Calculated properties

Hf₀.₅Zr₀.₅O₂:Si (Pca2₁, Si on 6.25% of cation sites), on a (001) polar-phase template at +2% epitaxial strain, in its own energetically favored orientation, one Hf₁₅Zr₁₅Si₂O₆₄ quasirandom configuration by DFT-LDA (remark: not checked against measurements) -> energy relative to the monoclinic film 62.2 meV per formula unit